Calculated properties

| compound | symmetry | theory | result |
|---|---|---|---|
| FeCrSiO5 | C2/c | r2SCAN+U | mass density 4.06 g cm⁻³ |
| hexagonal ordered CoTe0.5Se0.5 | No. 187 | r2SCAN+rVV10 | mass density 7.89 g cm⁻³; formation energy with respect to competing phases 97 meV per atom; E_coh 3.92 eV/atom; total DOS at the Fermi energy 0.53 per eV per atom |
| monoclinic Ag3AsCl6 | No. 11 | r2SCAN | mass density 4.00 g cm⁻³; formation energy with respect to competing phases 24 meV per atom; E_coh 2.63 eV/atom |
| rhombohedral LaLiNa3Br5 | No. 160 | HSEsol | mass density 4.11 g cm⁻³ |